DFT results

| Compound | Symmetry | Functional | Average volume per atom [Å³/atom] |
|---|---|---|---|
| YCuO₃ | Pnma | DFT (r2SCAN) | 11.3 |
| Sc₄Mn₄PbSi₃ | I4mm | hybrid DFT (HSE06) | 18.9 |